Simulation summary

SrZn5 in P6/mmm (r2SCAN structure) was studied in DFT (PBEsol), where its average Fermi velocity equals 8.82 ×10⁵ m/s.
the elementary step CH3NCH* + * → CH3N* + CH* on Si-terminated Mo3Si(110) was studied in rev-vdW-DF2, where its C–N distance in the transition state, breaking bond equals 2.01 angstrom, its imaginary frequency of the transition state (magnitude, rigid slab) equals 452 cm-1, its Bader charge on the adsorbate in the transition state (net) equals -1.85 e and its change in forward activation energy on including zero-point energy equals -0.08 eV.
Within scalar-relativistic PBE0, an isolated pair of neutral Ca and Tc atoms (lowest electronic state found, relative to the separate atoms) (remark: not checked against measurements) is found to have an interaction potential at an internuclear distance of 2 Å of -0.037 eV and an interaction potential at an internuclear distance of 2.2 Å of -0.673 eV.
Within RPBE-D3//r²SCAN+rVV10, Mo(NMe2)4 adsorbed on amorphous Si3N4 with 4.3 NH2 and 4.3 NH per nm² (coverage 0.86 per nm², intact) (remark: not checked against measurements; partly dissociated, with a bond stretched by over 18%; one small patch, and a learned potential made the glass; the surface is metastable, as it has a lower form; a bond of the surface opens) is found to have an adsorption energy, negative when adsorption is favourable of -1.32 eV.